First-principles data

According to linear response in r2SCAN, Sc2BiO (P4/nmm) has an electron-phonon coupling λ of 0.38. According to linear response in r2SCAN, TiMoB2 (Amm2, #38) has an electron-phonon coupling λ of 0.15.